Simulation summary

formula; symmetry; case; theory; remark; direction-averaged hole mass mh (harmonic mean) [m0]
GaY3O6; Cmc2_1, no. 36; +2% biaxial strain in the (001) plane, other dimensions held; r²SCAN; doubtful; 1.826